Relaxed structures from a DFT study of interstitial O near the interface of monoclinic ZrO2(001) on amorphous SiO2

They can include metastable forms and reference structures, such as a clean host or a free molecule. Learned potentials proposed many of the starting structures, and made any amorphous part.

A periodic cell (O179Si39Zr50, charge +2), relaxed in r2SCAN:
268
Lattice="11.5549 0 0 0.1303 11.6515 0 0 0 26.6745" pbc="T T T"
O 0.565 4.13 0.041
O 10.613 1.85 0.095
O 2.913 8.717 0.085
O 8.04 8.907 0.098
O 3.501 11.427 0.057
O 1.191 6.821 0.176
O 6.227 4.192 0.298
O 2.816 2.299 0.501
O 9.758 5.345 0.535
O 0.607 9.39 0.47
O 7.521 0.276 0.606
Zr 5.741 11.488 0.664
O 5.458 7.068 0.773
Zr 3.529 6.837 1.036
Zr 10.096 9.079 0.981
Zr 0.816 2.255 1.226
Zr 7.847 4.521 1.227
Zr 9.217 0.788 1.39
Zr 4.779 3.213 1.386
Zr 2.445 10.194 1.537
Zr 0.143 5.624 1.582
Zr 6.88 8.036 1.651
O 1.218 0.321 1.782
O 8.391 2.705 1.812
O 3.677 4.924 1.775
O 5.948 9.81 1.902
O 10.767 7.425 2.031
O 5.521 1.463 2.37
O 10.215 10.778 2.409
O 7.813 6.213 2.462
O 0.923 3.819 2.551
O 3.325 8.448 2.578
O 8.698 8.723 2.734
O 10.917 1.755 2.753
O 6.363 4.042 2.835
O 1.763 6.331 2.793
O 3.919 11.053 2.772
O 3.557 2.864 3.236
O 10.412 5.158 3.232
O 8.191 0.55 3.282
O 1.256 9.812 3.261
O 5.928 7.633 3.489
Zr 0.225 0.003 3.674
Zr 7.211 2.309 3.706
Zr 2.66 4.647 3.724
Zr 9.585 7.029 3.734
Zr 4.898 9.429 3.763
Zr 4.015 1.062 4.03
Zr 1.794 8.011 4.136
Zr 8.749 10.389 4.101
Zr 10.951 3.383 4.163
Zr 6.383 5.735 4.175
O 1.964 0.771 4.438
O 8.939 3.042 4.542
O 4.377 5.417 4.511
O 6.732 10.075 4.515
O 11.337 7.588 4.607
O 5.907 1.329 5.059
O 1.311 3.664 5.123
O 8.284 5.978 5.143
O 10.629 10.641 5.067
O 3.672 8.322 5.18
O 11.254 1.475 5.37
O 6.671 3.813 5.417
O 2.097 6.121 5.438
O 9.05 8.447 5.421
O 4.432 10.811 5.372
O 3.62 2.088 5.919
O 1.374 9.073 5.931
O 8.35 11.433 5.942
O 10.578 4.441 5.98
O 6.01 6.686 6.076
Zr 1.613 1.746 6.321
Zr 6.344 11.056 6.336
Zr 8.552 4.092 6.384
Zr 3.967 6.413 6.413
Zr 10.954 8.681 6.388
Zr 9.989 0.417 6.726
Zr 5.357 2.78 6.732
Zr 0.78 5.104 6.803
Zr 7.767 7.405 6.825
Zr 3.136 9.737 6.766
O 2.18 11.544 7.095
O 9.076 2.265 7.201
O 4.425 4.589 7.193
O 6.838 9.229 7.207
O 11.43 6.915 7.298
O 6.249 1.075 7.706
O 1.651 3.393 7.749
O 10.953 10.37 7.684
O 8.634 5.71 7.823
O 4.038 8.037 7.813
O 0.108 1.286 8.001
O 7.082 3.651 8.037
O 4.835 10.604 7.968
O 2.47 5.971 8.091
O 9.445 8.245 8.12
O 2 9.364 8.542
O 8.839 0.055 8.557
O 4.277 2.454 8.564
O 11.216 4.737 8.669
O 6.691 7.087 8.741
Zr 7.975 1.896 8.936
Zr 1.097 11.198 8.937
Zr 3.344 4.253 9.026
Zr 5.698 8.882 8.998
Zr 10.325 6.556 9.135
Zr 4.702 0.621 9.311
Zr 0.167 2.915 9.409
Zr 9.456 9.916 9.393
Zr 7.141 5.255 9.486
Zr 2.507 7.622 9.502
O 2.722 0.243 9.73
O 5.136 4.897 9.943
O 7.463 9.544 9.895
O 9.722 2.408 9.957
O 0.519 7.174 10.01
O 6.622 0.823 10.33
O 11.312 10.209 10.258
O 2.026 3.206 10.357
O 9.021 5.435 10.493
O 4.444 7.812 10.458
O 0.472 0.99 10.614
O 7.413 3.297 10.574
O 5.16 10.339 10.551
O 2.861 5.649 10.697
O 9.741 7.955 10.884
O 4.353 1.662 11.116
O 2.114 8.952 11.171
O 9.014 11.081 11.186
O 11.333 3.906 11.316
Zr 2.331 1.222 11.611
Zr 9.302 3.623 11.646
O 6.763 6.095 11.593
Zr 7.043 10.742 11.595
Zr 4.741 5.964 11.719
Zr 0.121 8.345 11.813
Zr 10.695 0.029 11.911
Zr 6.152 2.302 11.858
Zr 3.873 9.548 11.969
Zr 1.572 4.634 12.088
O 7.085 8.59 12.28
Zr 8.576 6.927 12.443
O 3.083 11.254 12.427
O 5.012 3.889 12.611
O 1.487 6.96 12.638
O 8.139 9.224 12.835
O 11.036 9.952 12.76
O 7.241 0.776 12.936
O 9.687 1.698 12.91
O 2.552 2.921 12.923
O 7.682 3.17 13.117
O 9.451 5.042 13.134
O 4.026 7.79 13.087
O 5.546 10.648 13.135
O 0.701 0.64 13.216
O 10.609 7.139 13.33
O 3.298 5.463 13.352
O 4.765 1.606 13.687
Si 8.282 1.79 13.742
Si 3.998 3.108 13.651
O 0.488 4.825 13.716
Si 2.734 6.957 13.674
Si 10.706 5.631 14.039
Si 5.059 0.065 14.315
O 1.578 9.884 14.308
O 8.117 7.043 14.396
Si 0.846 11.371 14.543
O 3.877 3.559 15.146
O 2.29 7.478 15.142
O 3.969 11.077 15.116
O 10.891 11.121 15.124
O 8.201 1.743 15.357
O 6.164 0.276 15.454
O 10.47 5.372 15.609
Si 1.613 8.88 15.612
O 9.069 9.191 15.586
O 1.564 0.395 15.759
Si 8.323 7.755 15.839
O 11.625 8.754 16.058
Si 10.439 9.879 16.086
Si 6.89 1.422 16.324
Si 2.955 11.204 16.36
O 5.981 2.765 16.511
O 6.872 7.95 16.492
Si 4.592 3.623 16.587
O 2.478 9.685 16.732
O 4.776 5.198 16.871
O 9.154 6.968 17.008
Si 10.358 5.895 17.143
O 3.475 0.341 17.592
O 3.507 3 17.594
O 0.196 6.587 17.576
O 10.266 10.447 17.566
O 4.65 7.773 17.699
O 7.21 0.797 17.773
Si 6.153 8.396 17.861
Si 4.24 6.226 18.016
O 6.377 9.987 17.951
O 2.659 6.102 18.228
O 10.1 4.755 18.297
Si 3.086 1.69 18.425
O 1.508 1.651 18.728
Si 1.21 6.457 18.829
Si 7.068 11.19 18.794
Si 10.115 10.73 19.141
O 5.025 5.75 19.345
O 6.719 7.768 19.259
O 8.517 10.825 19.445
O 10.785 0.432 19.498
O 1.284 7.843 19.634
O 3.987 1.737 19.745
Si 10.815 4.44 19.757
O 0.642 5.292 19.797
Si 0.383 1.49 19.891
O 5.979 11.496 19.946
O 11.174 2.897 20.018
O 10.816 9.532 19.981
Si 6.21 6.505 20.134
O 7.452 5.519 20.382
Si 0.712 9.043 20.525
O 1.817 10.242 20.489
Si 4.828 0.802 20.75
O 9.867 4.87 21
O 1.174 1.02 21.25
O 3.678 0.005 21.609
O 5.823 1.755 21.584
Si 8.391 5.033 21.604
O 5.552 6.89 21.58
Si 2.202 11.352 21.624
O 5.27 4.264 22.063
O 0.552 8.586 22.08
O 7.787 3.612 22.173
Si 6.279 3.045 22.416
Si 5.103 5.767 22.654
O 8.367 6.189 22.771
O 1.722 10.716 23.065
O 3.609 5.897 23.208
Si 0.77 9.427 23.44
O 6.104 2.544 23.96
O 6.062 5.893 23.958
O 10.897 9.884 24.035
Si 7.475 6.635 24.059
O 7.235 8.214 24.307
O 10.24 0.694 24.388
O 1.725 4.721 24.399
O 11.355 2.998 24.465
O 8.389 10.487 24.546
O 3.578 1.474 24.635
Si 3.236 5.203 24.624
O 1.382 8.485 24.613
O 10.802 5.522 24.806
Si 9.919 10.854 24.848
Si 4.854 2.473 24.953
O 4.166 3.933 25.036
Si 0.346 4.383 25.102
Si 11.211 1.617 25.246
Si 7.389 9.472 25.327
O 8.226 6.066 25.394
O 1.158 1.07 25.703
O 3.409 6.238 25.82
Si 9.782 6.241 25.827
O 6.053 10.258 25.768
Si 2.79 1.105 26.008
O 10.236 7.755 26.065
Si 1.421 8.307 26.207
O 5.285 1.858 26.414
O 10.058 10.852 26.479

A periodic cell (O179Si39Zr50, charge +1, net moment 1 μB), relaxed in r2SCAN:
268
Lattice="11.5549 0 0 0.1303 11.6515 0 0 0 26.6745" pbc="T T T"
O 0.564 4.124 0.039
O 10.615 1.857 0.087
O 2.921 8.708 0.082
O 8.039 8.922 0.107
O 3.499 11.417 0.064
O 1.2 6.81 0.196
O 6.217 4.196 0.302
O 2.813 2.294 0.49
O 9.765 5.353 0.545
O 0.62 9.39 0.481
O 7.525 0.288 0.592
Zr 5.759 11.494 0.65
O 5.498 7.067 0.794
Zr 3.565 6.824 0.981
Zr 10.107 9.087 0.968
Zr 0.817 2.261 1.219
Zr 7.839 4.534 1.221
Zr 9.212 0.8 1.377
Zr 4.78 3.212 1.376
Zr 2.459 10.178 1.536
Zr 0.159 5.642 1.573
Zr 6.891 8.058 1.667
O 1.228 0.321 1.776
O 8.402 2.726 1.812
O 3.664 4.92 1.766
O 5.946 9.826 1.911
O 10.765 7.435 2.033
O 5.523 1.467 2.367
O 10.219 10.793 2.403
O 0.926 3.826 2.544
O 7.82 6.221 2.467
O 3.339 8.449 2.586
O 10.928 1.764 2.75
O 8.711 8.74 2.738
O 6.363 4.047 2.836
O 1.748 6.335 2.817
O 3.912 11.051 2.796
O 3.556 2.863 3.233
O 10.419 5.174 3.241
O 8.194 0.562 3.265
O 1.258 9.811 3.258
O 5.96 7.658 3.527
Zr 0.244 0.003 3.647
Zr 7.212 2.315 3.702
Zr 2.662 4.652 3.714
Zr 9.591 7.044 3.732
Zr 4.909 9.439 3.782
Zr 4.024 1.062 4.024
Zr 10.952 3.407 4.144
Zr 1.802 8.013 4.135
Zr 8.762 10.406 4.087
Zr 6.383 5.738 4.17
O 1.968 0.776 4.439
O 8.949 3.038 4.544
O 4.374 5.424 4.498
O 6.749 10.129 4.514
O 11.334 7.609 4.614
O 5.902 1.339 5.053
O 1.313 3.667 5.119
O 8.29 5.987 5.141
O 10.644 10.661 5.061
O 3.673 8.328 5.188
O 11.264 1.49 5.362
O 6.68 3.81 5.417
O 2.1 6.123 5.444
O 9.045 8.471 5.428
O 4.449 10.816 5.401
O 3.615 2.09 5.917
O 1.372 9.085 5.937
O 8.376 11.523 5.906
O 10.581 4.438 5.977
O 6.006 6.618 6.086
Zr 1.631 1.753 6.32
Zr 8.56 4.092 6.379
Zr 3.965 6.406 6.415
Zr 10.951 8.683 6.399
Zr 6.38 11.058 6.365
Zr 10.046 0.468 6.664
Zr 5.341 2.791 6.72
Zr 0.791 5.094 6.8
Zr 7.756 7.393 6.806
Zr 3.136 9.741 6.768
O 6.688 9.132 7.108
O 2.159 11.547 7.095
O 9.038 2.267 7.228
O 4.386 4.576 7.189
O 11.448 6.905 7.293
O 6.246 1.129 7.698
O 10.879 10.392 7.699
O 1.645 3.374 7.755
O 8.628 5.695 7.822
O 4.007 8.031 7.813
O 0.069 1.282 7.998
O 7.033 3.717 8.048
O 4.835 10.618 7.999
O 2.458 5.953 8.102
O 9.45 8.18 8.096
O 8.106 10.77 8.175
O 1.979 9.363 8.543
O 8.805 0.125 8.637
O 4.274 2.454 8.58
O 11.205 4.706 8.653
O 6.679 7.094 8.725
Zr 1.079 11.193 8.938
Zr 7.854 2.062 8.984
Zr 3.329 4.242 9.044
Zr 5.659 8.867 8.996
Zr 10.322 6.506 9.123
Zr 4.708 0.62 9.334
Zr 0.13 2.899 9.426
Zr 7.127 5.311 9.517
Zr 2.483 7.611 9.502
Zr 9.484 9.706 9.52
O 2.702 0.236 9.732
O 9.654 2.408 9.948
O 5.117 4.936 9.942
O 7.448 9.424 9.915
O 0.517 7.13 10.017
O 6.623 0.88 10.304
O 11.354 10.181 10.278
O 1.995 3.194 10.365
O 4.417 7.809 10.446
O 9.008 5.434 10.486
O 0.431 0.981 10.613
O 7.347 3.363 10.62
O 5.198 10.316 10.589
O 2.838 5.635 10.72
O 9.763 7.993 10.797
O 4.32 1.635 11.135
O 2.107 8.916 11.179
O 9.007 11.033 11.165
O 11.299 3.893 11.317
Zr 2.296 1.204 11.614
O 6.729 6.202 11.614
Zr 9.26 3.65 11.685
Zr 4.715 5.954 11.735
Zr 7.095 10.539 11.723
Zr 0.129 8.321 11.817
Zr 6.138 2.207 11.88
Zr 10.792 11.633 11.915
Zr 3.866 9.535 11.969
Zr 1.539 4.622 12.108
O 3.043 11.229 12.413
Zr 8.456 7.08 12.52
O 7.61 8.849 12.514
O 5.005 3.87 12.589
O 1.464 6.939 12.675
O 11.008 9.905 12.771
O 9.675 1.656 12.915
O 2.538 2.905 12.932
O 7.243 0.677 12.968
O 7.641 3.087 13.132
O 4.009 7.767 13.085
O 0.679 0.619 13.221
O 9.406 4.96 13.196
O 5.484 10.605 13.178
O 10.55 7.098 13.262
O 3.282 5.442 13.376
Si 3.994 3.101 13.637
O 4.767 1.591 13.685
Si 8.274 1.719 13.748
O 0.447 4.81 13.72
Si 2.721 6.939 13.69
Si 10.651 5.614 14.032
Si 5.029 0.047 14.332
O 1.565 9.879 14.327
O 8.153 6.989 14.491
Si 0.819 11.358 14.55
O 3.89 3.535 15.142
O 3.915 11.112 15.134
O 10.861 11.102 15.121
O 2.293 7.474 15.161
O 8.195 1.69 15.367
O 6.125 0.259 15.483
O 10.481 5.419 15.627
Si 1.599 8.871 15.623
O 9.042 9.191 15.646
O 1.508 0.383 15.791
Si 8.329 7.74 15.904
O 11.607 8.738 16.061
Si 10.427 9.871 16.102
Si 6.881 1.399 16.332
Si 2.91 11.203 16.382
O 5.988 2.753 16.526
O 6.87 7.912 16.544
Si 4.596 3.607 16.584
O 2.455 9.676 16.751
O 4.768 5.185 16.873
O 9.174 6.982 17.086
Si 10.379 5.906 17.167
O 3.438 0.325 17.621
O 3.509 2.984 17.593
O 0.224 6.587 17.606
O 10.304 10.462 17.581
O 4.645 7.76 17.736
O 7.208 0.783 17.786
Si 6.148 8.385 17.895
Si 4.254 6.204 18.033
O 6.374 9.977 17.968
O 10.129 4.753 18.316
O 2.677 6.072 18.273
Si 3.083 1.687 18.441
O 1.508 1.669 18.761
Si 7.074 11.176 18.806
Si 1.23 6.45 18.861
Si 10.13 10.727 19.155
O 5.064 5.718 19.343
O 6.718 7.773 19.298
O 8.528 10.811 19.448
O 10.789 0.431 19.535
O 4.001 1.731 19.75
O 1.312 7.841 19.659
Si 10.827 4.442 19.783
O 0.654 5.292 19.833
Si 0.387 1.491 19.924
O 10.833 9.525 19.991
O 5.988 11.48 19.962
O 11.176 2.897 20.055
Si 6.224 6.492 20.152
O 7.472 5.516 20.402
Si 0.729 9.041 20.543
O 1.828 10.247 20.505
Si 4.842 0.798 20.757
O 9.879 4.874 21.024
O 1.185 1.019 21.279
O 3.691 0.008 21.622
O 5.848 1.752 21.575
Si 8.404 5.031 21.631
O 5.551 6.877 21.587
Si 2.215 11.35 21.646
O 5.289 4.253 22.061
O 0.565 8.585 22.095
O 7.803 3.606 22.193
Si 6.293 3.034 22.425
Si 5.105 5.751 22.661
O 8.374 6.187 22.794
O 1.742 10.705 23.083
O 3.607 5.874 23.19
Si 0.778 9.422 23.46
O 6.103 2.518 23.96
O 6.065 5.88 23.962
O 10.903 9.896 24.031
Si 7.473 6.63 24.081
O 7.234 8.207 24.319
O 10.235 0.701 24.382
O 1.726 4.74 24.407
O 11.37 2.997 24.457
O 8.394 10.481 24.543
O 3.573 1.443 24.628
Si 3.246 5.203 24.626
O 1.376 8.473 24.629
O 10.793 5.514 24.81
Si 4.842 2.452 24.946
Si 9.92 10.858 24.852
O 4.158 3.908 25.006
Si 0.35 4.385 25.102
Si 11.214 1.617 25.24
Si 7.389 9.474 25.333
O 8.224 6.058 25.414
O 1.156 1.057 25.697
O 3.484 6.237 25.795
Si 9.786 6.246 25.836
O 6.048 10.255 25.759
Si 2.788 1.09 26.007
O 10.236 7.76 26.061
Si 1.42 8.29 26.228
O 5.274 1.848 26.409
O 10.071 10.861 26.475

A periodic cell (O179Si39Zr50), relaxed in r2SCAN:
268
Lattice="11.5549 0 0 0.1303 11.6515 0 0 0 26.6745" pbc="T T T"
O 0.568 4.122 0.04
O 10.612 1.852 0.096
O 2.916 8.713 0.074
O 8.038 8.925 0.088
O 3.496 11.42 0.063
O 1.199 6.808 0.197
O 6.228 4.198 0.302
O 2.81 2.3 0.488
O 9.762 5.35 0.531
O 0.613 9.391 0.483
O 7.522 0.279 0.607
O 5.5 7.09 0.72
Zr 5.752 11.494 0.664
Zr 3.578 6.829 0.969
Zr 10.099 9.087 0.97
Zr 0.815 2.253 1.235
Zr 7.849 4.52 1.226
Zr 9.21 0.793 1.396
Zr 4.785 3.214 1.389
Zr 2.447 10.182 1.542
Zr 0.164 5.631 1.58
Zr 6.885 8.049 1.645
O 1.224 0.324 1.784
O 8.402 2.712 1.818
O 3.685 4.933 1.768
O 5.942 9.82 1.893
O 10.766 7.428 2.017
O 5.519 1.46 2.368
O 7.812 6.215 2.448
O 10.215 10.784 2.403
O 0.927 3.812 2.552
O 3.323 8.441 2.567
O 8.706 8.73 2.715
O 10.919 1.757 2.757
O 6.361 4.031 2.834
O 1.742 6.318 2.824
O 3.912 11.05 2.787
O 3.552 2.86 3.227
O 10.417 5.159 3.228
O 8.194 0.557 3.289
O 1.259 9.815 3.266
O 5.911 7.628 3.455
Zr 0.233 0.008 3.68
Zr 7.215 2.313 3.72
Zr 2.657 4.646 3.732
Zr 9.599 7.033 3.713
Zr 4.894 9.428 3.764
Zr 4.019 1.064 4.039
Zr 1.802 8.007 4.135
Zr 8.751 10.389 4.099
Zr 10.952 3.39 4.172
Zr 6.373 5.737 4.154
O 1.97 0.775 4.444
O 8.941 3.049 4.544
O 4.373 5.393 4.511
O 6.733 10.071 4.503
O 11.341 7.592 4.599
O 5.913 1.328 5.059
O 1.311 3.674 5.129
O 8.288 5.981 5.118
O 10.633 10.647 5.058
O 3.674 8.324 5.171
O 11.263 1.484 5.371
O 6.677 3.814 5.431
O 9.054 8.452 5.374
O 4.442 10.81 5.383
O 2.108 6.126 5.456
O 3.627 2.1 5.922
O 1.379 9.073 5.928
O 10.577 4.446 5.985
O 6 6.702 5.989
O 8.355 11.398 5.955
Zr 1.616 1.754 6.336
Zr 8.555 4.086 6.405
Zr 3.972 6.408 6.421
Zr 10.958 8.689 6.385
Zr 6.351 11.024 6.354
Zr 9.992 0.426 6.731
Zr 7.791 7.393 6.741
Zr 5.365 2.772 6.752
Zr 0.778 5.112 6.829
Zr 3.133 9.736 6.774
O 2.19 11.555 7.095
O 9.069 2.267 7.186
O 4.447 4.592 7.216
O 6.796 9.156 7.167
O 11.425 6.92 7.292
O 6.254 1.056 7.698
O 10.973 10.377 7.671
O 1.659 3.399 7.759
O 8.614 5.736 7.817
O 4.001 8.05 7.8
O 0.116 1.301 7.999
O 9.443 8.277 8.046
O 4.847 10.591 7.989
O 7.1 3.636 8.065
O 2.48 5.956 8.102
O 6.336 6.826 8.365
O 1.991 9.37 8.543
O 8.921 0.104 8.561
O 4.296 2.447 8.584
O 11.204 4.743 8.676
Zr 1.096 11.205 8.942
Zr 7.988 1.875 8.973
Zr 5.71 8.885 9.024
Zr 3.349 4.246 9.054
Zr 10.273 6.581 9.136
Zr 4.734 0.605 9.335
Zr 0.15 2.925 9.428
Zr 9.442 9.921 9.387
O 7.175 7.302 9.492
Zr 2.503 7.619 9.503
Zr 7.146 5.164 9.576
O 2.727 0.233 9.732
O 7.418 9.819 9.705
O 9.714 2.434 9.966
O 5.144 4.879 10.008
O 0.519 7.15 9.979
O 6.62 0.868 10.323
O 11.327 10.213 10.256
O 2.023 3.195 10.365
O 9.033 5.406 10.522
O 4.452 7.785 10.453
O 0.46 0.988 10.615
O 7.407 3.306 10.623
O 5.156 10.303 10.579
O 2.852 5.63 10.717
O 9.75 7.986 10.776
O 4.336 1.633 11.138
O 2.112 8.924 11.162
O 9.028 11.045 11.214
O 11.335 3.891 11.345
Zr 2.316 1.202 11.608
Zr 9.294 3.638 11.711
Zr 7.103 10.557 11.664
Zr 4.737 5.943 11.782
O 6.734 6.024 11.795
Zr 0.098 8.32 11.77
Zr 6.151 2.217 11.881
Zr 10.818 11.63 11.909
Zr 3.864 9.529 11.975
Zr 1.559 4.624 12.109
O 7.51 8.775 12.325
O 3.048 11.226 12.428
Zr 8.452 7.058 12.463
O 4.995 3.841 12.627
O 1.464 6.95 12.644
O 11.058 9.909 12.772
O 9.682 1.649 12.93
O 2.532 2.892 12.941
O 7.236 0.679 12.972
O 4.001 7.774 13.104
O 0.693 0.639 13.227
O 7.646 3.086 13.15
O 9.429 4.944 13.227
O 10.556 7.099 13.235
O 5.499 10.586 13.167
O 3.279 5.452 13.391
O 4.751 1.555 13.704
Si 8.274 1.711 13.749
Si 3.985 3.058 13.651
O 0.479 4.836 13.737
Si 2.701 6.947 13.68
Si 10.673 5.63 14.025
Si 5.038 0.012 14.327
O 1.576 9.894 14.341
O 8.182 7.053 14.46
Si 0.838 11.375 14.547
O 3.945 11.05 15.15
O 10.879 11.131 15.13
O 3.864 3.504 15.154
O 2.262 7.473 15.155
O 8.196 1.676 15.374
O 6.13 0.235 15.486
O 10.507 5.456 15.628
Si 1.584 8.874 15.62
O 9.028 9.248 15.666
O 1.544 0.393 15.785
Si 8.337 7.775 15.879
O 11.589 8.75 16.054
Si 10.43 9.903 16.102
Si 6.879 1.381 16.327
Si 2.923 11.182 16.378
O 5.979 2.733 16.527
O 6.874 7.92 16.526
Si 4.587 3.587 16.583
O 2.435 9.668 16.766
O 4.761 5.167 16.866
O 9.18 7.018 17.072
Si 10.384 5.944 17.159
O 3.452 0.307 17.62
O 3.508 2.974 17.609
O 0.222 6.628 17.623
O 10.328 10.494 17.587
O 4.65 7.746 17.724
O 7.203 0.774 17.79
Si 6.153 8.374 17.881
Si 4.252 6.192 18.02
O 6.369 9.966 17.979
O 10.134 4.784 18.308
O 2.675 6.072 18.268
Si 3.087 1.665 18.439
O 1.511 1.638 18.761
Si 7.074 11.167 18.808
Si 1.236 6.468 18.865
Si 10.136 10.733 19.16
O 5.058 5.706 19.334
O 6.722 7.753 19.282
O 8.531 10.802 19.447
O 10.779 0.439 19.57
O 1.341 7.854 19.672
O 4 1.713 19.753
Si 10.83 4.458 19.771
O 0.654 5.312 19.838
Si 0.391 1.496 19.929
O 11.192 2.912 20.03
O 10.844 9.526 19.986
O 5.994 11.469 19.974
Si 6.22 6.477 20.139
O 7.465 5.497 20.391
Si 0.74 9.052 20.546
O 1.829 10.266 20.511
Si 4.847 0.792 20.763
O 9.876 4.87 21.016
O 1.191 1.036 21.288
O 3.695 0.011 21.637
O 5.855 1.753 21.57
Si 8.401 5.03 21.623
O 5.548 6.87 21.572
Si 2.216 11.363 21.658
O 5.292 4.251 22.061
O 0.572 8.595 22.096
O 7.805 3.607 22.198
Si 6.295 3.033 22.429
Si 5.105 5.751 22.656
O 8.367 6.199 22.771
O 1.739 10.714 23.09
O 3.604 5.872 23.179
Si 0.774 9.429 23.466
O 6.103 2.511 23.959
O 6.067 5.892 23.952
O 10.894 9.904 24.02
Si 7.476 6.646 24.067
O 7.23 8.223 24.3
O 10.232 0.705 24.385
O 1.727 4.719 24.396
O 11.359 2.997 24.465
O 8.389 10.492 24.533
O 3.572 1.449 24.631
Si 3.242 5.199 24.618
O 1.366 8.477 24.632
O 10.805 5.52 24.805
Si 9.915 10.863 24.852
Si 4.843 2.454 24.951
O 4.169 3.914 24.99
Si 0.351 4.383 25.107
Si 11.21 1.618 25.251
Si 7.382 9.486 25.325
O 8.235 6.071 25.388
O 1.153 1.055 25.693
O 6.044 10.271 25.749
O 3.466 6.237 25.781
Si 9.792 6.252 25.829
Si 2.785 1.094 26.011
O 10.239 7.765 26.052
Si 1.414 8.29 26.234
O 5.276 1.855 26.411
O 10.068 10.859 26.471
